Simulation summary

Compound	Symmetry	System	Method	Phonon-limited resistivity at 300 K [μΩ cm]
BaSrZn2SiGa	P3m1	-	GGA-PBEsol	62.7
HfWRuC	P-6m2	on the lattice of TiWRuC	GGA-PBEsol	20.8
RhScZn2	#139	fixed ScRhCu2 cell	GGA-PBEsol	13.9
Al4CuSi	#166	fixed PtAl4Si cell	GGA-PBEsol	14.1